First-principles data

We ran r2SCAN+rVV10 on Tl2TiCl6 (space group Fm-3m) and found that its calculated smallest direct gap including spin–orbit coupling (SOC) is 2.31 eV. When Sr6N3H2Br (space group No. 164) is calculated with r²SCAN, the hole effective mass mh* in the (001) plane is 12 mₑ.